the Rh adatom on Al-terminated CsCl-type RhAl(100), ideal cut, lowest-energy termination; PBEsol (remark: the same calculation in r2SCAN missed its lab check on pure metals' adatoms; this ideal face wouldn't be stable in equilibrium); migration activation energy 1.08 eV
formation of the NH3⁺/GaH⁻ ion pair in electron collisions with free GaH(NH3) molecules; r²SCAN-D4//ωB97X-D3(BJ) (remark: not checked against measurements); thermochemical threshold Eth(0 K) 10.09 eV
β-Si3N4(0001) with 6.0 NH2 and 6.0 NH per nm², band of the umbrella of CH3 bonded to Si (2 modes per cell) at the reacting site after the step N-H* + SiMe2(NMe2)2 → N-SiMe2(NMe2)* + HNMe2, 1.5 nm² cell; PBEsol (remark: not checked against measurements; the product may have lower forms); integrated IR absorption intensity per cell, polarised along the surface normal 11 km/mol
reaction Mo(NH2)Cp2* → MoCp2* + NH2* on Mo/N-terminated β-Mo2N(001); RPBE//rev-vdW-DF2; activation energy from the adsorbed reactant 0.54 eV
the aqueous cleavage of the Si-O bond of SiF3-OSi(OH)F2 (a cluster model of SiO2) by acid hydrolysis with H3O⁺, 3 further explicit waters, etchant at 1 mol/L, associative path; r²SCAN-D4/SMD//B3LYP-D4 (remark: this method missed its lab check; the change with temperature is unreliable; probably too high, as the hydronium must stay beside the bond); log10 of the per-bond transition state theory rate in s⁻¹ at 80 °C in 1 M etchant 2.2; log10 of the per-bond transition state theory rate in s⁻¹ at 160 °C in 1 M etchant 2.2
gas-phase dissociative electron attachment e⁻ + ReO2(NMe2) → ReO2⁻ + NMe2; r²SCAN-D4//ωB97X-D3(BJ) (remark: not checked against measurements); thermochemical threshold Eth(0 K) 2.06 eV
gas-phase reaction C2H3Cl⁻ (weakly bound complex) → C2H3 + Cl⁻, parent molecule: chloroethylene; ωB97M-V//ωB97X-D3(BJ) (remark: not checked against measurements; the ion is at best metastable); 0 K dissociation energy 0.35 eV
SrSnO3 (perovskite), (001) film at -1% biaxial strain, space group P21/m; r²SCAN+rVV10 (remark: not checked against measurements); E(strained) − E(stress-free) 11.8 meV per formula unit; ⟨σ∥⟩ (tension positive) -2.9 GPa
SiH3F(ads) on CoSi(100) with Co/Si termination; rev-vdW-DF2 (remark: some starts fell apart, so it may be short-lived); shortest Si–Co bond length between adsorbate and surface 2.30 Å; shortest H–Co bond length between adsorbate and surface 1.51 Å; d_F–Si of the adsorbed species 1.63 Å; longest Si-H bond length in the adsorbate 1.83 Å
bare W(110), reaction HfCp(NMe2)3 → Hf(C5H5)(NMe2)2* + NMe2* (HfCp(NMe2)3 = (cyclopentadienyl)tris(dimethylamido)hafnium) at a full inhibitor layer of iodoethane (bound by EtI → C2H4* + I* + ½ H2; 2.7 per nm²), 1.48 nm² cell; r²SCAN+rVV10 (remark: not checked against measurements; the inhibitors move aside, over an unknown barrier); TS energy relative to separated reactants 1.48 eV; activation barrier from the adsorbed state 2.25 eV; ΔE‡ shift of the TS level by the inhibitor (inhibited − uninhibited, best site on each) 4.45 eV; reaction energy before product desorption, relative to the separated reactants -0.16 eV
gas-phase reaction NbCl5 → NbCl4 + Cl; ωB97M-V//PBE0-D3(BJ) (remark: not checked against measurements); enthalpy change for the reaction at 298 K 267.1 kJ/mol
4H-SiC (space group P63mc), Cr on Si's site, 4H polytype, charge -2, spin 2, on the quasi-cubic site of Si, about C3v symmetry, nucleus: C with 3 Si at 1.81 to 1.83 Å and 1 Cr at 2.07 Å, 2.07 Å from the atom with the most spin, mean of 3 alike; HSE06; smallest-magnitude principal component of the carbon-13 HFC tensor -8.84 MHz; intermediate-magnitude principal value of the ¹³C hyperfine tensor -10.2 MHz; largest-magnitude principal component of the carbon-13 HFC tensor -11.6 MHz; core-polarization contribution to the ¹³C isotropic hyperfine coupling constant 0.76 MHz